Computed values

Sr2FeO3F [I4mm, No. 107], Fe-site Mg, 1 in 4
functional: PBEsol+DMFT
maximum long-time d-shell magnetic moment in the paramagnetic phase: 4.504 μB
highest instantaneous on-site magnetic moment of the d electrons: 4.559 μB

ilmenite lithium niobate, Li-site Ir, 1 in 8
functional: LDA
remark: doubtful: it includes the strain energy of another functional's geometry
ΔE_sub: 6.63 eV

LaRu2In2B [P4/mmm, No. 123], neutral He interstitial, 24-atom cell
functional: r2SCAN+D3(BJ)+SOC
DOS near EF (about ±0.4 eV): 0.400 states/eV per atom

Y2OS2 [P2_1/c, No. 14], S-site As (5-fold site), 1 in 16
functional: DD-RSH-CAM
remark: doubtful
calculated maximum gap around the Fermi energy: 1.943 eV